DFT results

DFT-r2SCAN predicts that Rh_W in a-W<sub>50</sub>Si<sub>20</sub>N<sub>30</sub> (averaged over sites) (remark: not checked against measurements; a learned potential made the glass; other atoms move most in some hops; some hops don't start from their lowest state; sites were chosen for an easy hop of the host's atom) has a migration barrier into a neighboring W vacancy of 0.69 eV. DFT-r2SCAN predicts that a Ga atom (bonded to 5 O and 1 H; to 4 O without the defect; 1.81 Å from the defect) at interstitial H (charge -1; as H on metal; nearest metals Ga at 1.5 Å, Ga at 1.8 Å, Ga at 3.0 Å, Ga at 3.1 Å and Ga at 3.2 Å) in amorphous gallium zinc oxide with an atomic Ga:Zn ratio of 5:1 (remark: not checked against measurements; a learned potential made the glass; usually not the lowest form at this charge; without the cell's charged background, about 0.2 eV higher per unit of positive charge; with the core hole its sign may differ) has a Ga 1s binding energy shift in the initial-state approximation, relative to the Ga mean in the pristine film of -0.20 eV and a ΔE<sub>B</sub>(Ga 1s, initial state) with respect to the same site in the defect-free cell of -0.33 eV. RPBE//rev-vdW-DF2 predicts that Mo(NH<sub>3</sub>)Cl<sub>3</sub>* dissociation to MoCl<sub>3</sub>* + NH<sub>3</sub>* on β-Mo<sub>2</sub>N(001) (Mo/N termination) (remark: the barrier may be far too high, as the path may not begin at the reactant's lowest pose) has an activation barrier relative to the adsorbed reactant of 0.91 eV. PBE0-D3(BJ)//ωB97X-D3(BJ) predicts that gaseous SnF4(NHMe2) (name: (dimethylamine)tetrafluorotin) (remark: not checked against measurements) has an IP_vert of 11.59 eV, an adiabatic ionization potential (cation consists of loosely bound fragments) of 9.07 eV, an electron affinity at the fixed neutral geometry of 0.30 eV, an AEA of 1.43 eV and a vertical electron detachment energy of the anion of 3.21 eV. DFT-HSE06 predicts that the N<sub>O</sub>-Al<sub>Hf</sub> associate in ferroelectric orthorhombic hafnium dioxide (most stable configuration of each charge state) (remark: the supercell may bias an open shell's anisotropy; not checked against measurements) has a ΔE^f (q = +3, E<sub>F</sub> = E<sub>v</sub>, hydrostatic, ΔV/V<sub>0</sub> = -1.5%) of 42 meV, a ΔE^f (q = +3, E<sub>F</sub> = E<sub>v</sub>, hydrostatic, ΔV/V<sub>0</sub> = +1.5%) of -67 meV, an E<sub>form</sub>(ε<sub>biax</sub> = -2%) − E<sub>form</sub>(ε<sub>biax</sub> = 0), (001) plane, q = +3, E<sub>F</sub> = E<sub>V</sub> of 144 meV, an E<sub>form</sub>(ε<sub>biax</sub> = +2%) − E<sub>form</sub>(ε<sub>biax</sub> = 0), (001) plane, q = +3, E<sub>F</sub> = E<sub>V</sub> of -224 meV, a formation energy relative to the unstrained crystal at -1% strain under [100] uniaxial stress, charge +3, Fermi energy at the valence band edge of 60 meV and a formation energy relative to the unstrained crystal at +1% strain under [100] uniaxial stress, charge +3, Fermi energy at the valence band edge of -64 meV. PBE0-D3(BJ) on r2SCAN+rVV10 geometries predicts that the reaction Si-H + NH3 → Si-NH2 + H2 of one molecule with one Si-H bond in hydrogenated amorphous silicon carbonitride (SiCN:H) with 21% H (modelled as Si46N32C26H28) (at one 1.47 Å bond picked as typical, with the attacked Si bonded to 1 H, 2 N and 1 C, and the leaving H to 1 Si) (remark: barely checked against measurements; the glass is a bond-switching model; other bonds change too; this glass's gap and easiest reactions may be those of defects; probably about 0.2 eV too low, to judge by coupled cluster on molecules; the highest of 2 saddles) has an E<sub>TS</sub> (vs. free gas + empty glass) of 1.94 eV and a transition-state energy above the molecule's lowest state beside the bond of 1.74 eV. optB88-vdW//r2SCAN+rVV10 predicts that an inhibitor layer of pivalic acid (bound by tBuCOOH + OH* → C5H9O2* + H2O) on methylated a-SiO<sub>2</sub> representing SiOCH, with surface densities of 2.8 nm⁻² for Si-CH<sub>3</sub> and 1.4 nm⁻² for OH (A = 1.45 nm² per cell) (remark: r2SCAN+rVV10 missed its lab check on layers' densities and losses; another form might fill its gaps; one patch of a glass that a learned potential made; the slab may have a lower form; this layer may not form) has a full-layer coverage, until sites run out or further molecules gain over 0.6 eV less than the first of 1.4 molecules per nm². r2SCAN-D4/SMD//B3LYP-D4 with 12 explicit outer waters gives the aqueous equilibrium [MoO3(OH)]⁻ + H3PO4 + H2O ⇌ [MoO2(HPO4)(OH)(H2O)2]⁻ (ligand, in any protonation state: phosphate) (remark: not checked against measurements, and ωB97M-V/SMD's mean absolute error on binding constants is 1.8 log units) a log10 equilibrium constant (25 °C) of -1.0.